According to HSE06@PBE, LiInO2 (I41/amd) (+3.6% biaxial strain in the (001) plane, other dimensions held) has a calculated smallest direct gap of 3.650 eV. At the GGA-PBEsol level, ZrHfGeN (R3m) shows a density of states within about 0.2 eV of the Fermi level of 0.413 states/eV per atom and a mean Fermi velocity of 6.063 10⁵ m/s. At the GGA-PBEsol level, CdZnSSe (P3m1) (ε_biax = -1% in the (0001) plane) shows a hole mass (harmonic mean over directions) of 0.251 m_e, an energy relative to the unstrained cell of 1.722 meV/atom and a mean in-plane stress, positive in tension of -1.014 GPa. According to BLYP, Tl₂BrI (P4/mmm) has a bulk modulus of 14 GPa.